Computed values

Compound & Space group & Case & Method & Remark & Result \\
\hline
In2GaAlS6 & R3 & R3 ordering, 12% unlike pairs & PW91 & - & calculated band gap 0.92 eV \\
Sc2NBr3 & Ibam & at 3 GPa & r²SCAN & - & lattice parameter along the a axis 6.576 angstrom; length of lattice vector b 12.39 angstrom; lattice parameter c 6.002 angstrom; crystal density 4.667 g/cm^3; average nearest-neighbor distance 2.423 angstrom; mean distance between the scandium site and the 2 closest atoms 2.116 angstrom \\
Cu2KSe2 & I4/mmm & - & PET-OMat-S (machine-learned potential) & without LO-TO splitting & top zone-centre optical mode 185 cm⁻¹ \\
Ga3AlP2As2 & I212121 & - & PET-OMat-S (machine-learned potential) & - & formation energy per atom -0.41 eV atom⁻¹ \\